Q: What does r2SCAN meta-GGA give for Ni2In3 [P-3m1, No. 164]?
A: The energy below which phonons contribute half of the electrical resistivity at 77 K is 14 meV.

Task: estimate the r2SCAN meta-GGA result for Ca4In2N [I41/amd, No. 141].
Answer: energy below which phonons contribute half of the electrical resistivity at 77 K 10 meV

Q: What does r2SCAN meta-GGA give for Nb7Ru [I4/mmm, No. 139]?
A: The energy below which phonons contribute half of the electrical resistivity at 77 K is 19 meV.

Q: What does PBEsol + spin-orbit coupling give for Pt3In7 [Im-3m, No. 229]?
A: The energy below which phonons contribute half of the electrical resistivity at 77 K is 9.2 meV.

Task: estimate the r2SCAN meta-GGA result for SmIr2Ge2 [P4/nmm].
Answer: energy below which phonons contribute half of the electrical resistivity at 77 K 8.2 meV

Task: estimate the r2SCAN meta-GGA result for L21 LuCu2In.
Answer: energy below which phonons contribute half of the electrical resistivity at 77 K 9.1 meV

Task: estimate the r2SCAN meta-GGA result for NdRh3C [Pm-3m, No. 221].
Answer: energy below which phonons contribute half of the electrical resistivity at 77 K 14 meV

Q: What does r2SCAN meta-GGA give for ErZn2 [Imma, No. 74]?
A: The energy below which phonons contribute half of the electrical resistivity at 77 K is 10 meV.

Q: What does r2SCAN meta-GGA give for Ti2Rh [I4/mmm]?
A: The energy below which phonons contribute half of the electrical resistivity at 77 K is 19 meV.

Task: estimate the r2SCAN meta-GGA result for Nb5Al2C3 [R-3m, No. 166].
Answer: energy below which phonons contribute half of the electrical resistivity at 77 K 21 meV

Task: estimate the GGA-PBEsol result for NbB3 [C2/c, No. 15].
Answer: energy below which phonons contribute half of the electrical resistivity at 77 K 26 meV

Q: What does PBEsol + spin-orbit coupling give for L21 MgNi2Sb?
A: The energy below which phonons contribute half of the electrical resistivity at 77 K is 8.2 meV.

Q: What does r2SCAN meta-GGA give for Ti3SnC2 MAX phase?
A: The energy below which phonons contribute half of the electrical resistivity at 77 K is 17 meV.

Task: estimate the r2SCAN meta-GGA result for BaPd5 [P6/mmm, No. 191].
Answer: energy below which phonons contribute half of the electrical resistivity at 77 K 8.9 meV

Q: What does r2SCAN meta-GGA give for TbGa3 [P63/mmc, No. 194]?
A: The energy below which phonons contribute half of the electrical resistivity at 77 K is 14 meV.

Q: What does r2SCAN meta-GGA give for CaPt5 [P6/mmm, No. 191]?
A: The energy below which phonons contribute half of the electrical resistivity at 77 K is 9.0 meV.

Task: estimate the GGA-PBEsol result for NdRe4Si2 [Pnnm].
Answer: energy below which phonons contribute half of the electrical resistivity at 77 K 13 meV

Q: What does r2SCAN meta-GGA give for C40 TiSi2 [P6222, No. 180]?
A: The energy below which phonons contribute half of the electrical resistivity at 77 K is 27 meV.

Q: What does r2SCAN meta-GGA give for B2 HoZn?
A: The energy below which phonons contribute half of the electrical resistivity at 77 K is 11 meV.

Q: What does r2SCAN meta-GGA give for beta-V2N?
A: The energy below which phonons contribute half of the electrical resistivity at 77 K is 23 meV.

Q: What does r2SCAN meta-GGA give for SrRh2As2 [I4/mmm]?
A: The energy below which phonons contribute half of the electrical resistivity at 77 K is 7.0 meV.

Task: estimate the r2SCAN meta-GGA result for L12 ScIr3 [Pm-3m].
Answer: energy below which phonons contribute half of the electrical resistivity at 77 K 14 meV

Q: What does PBEsol + spin-orbit coupling give for BaIr2In9 [P6/mmm, No. 191]?
A: The energy below which phonons contribute half of the electrical resistivity at 77 K is 6.9 meV.

Task: estimate the r2SCAN meta-GGA result for Hf2S [P-3m1].
Answer: energy below which phonons contribute half of the electrical resistivity at 77 K 14 meV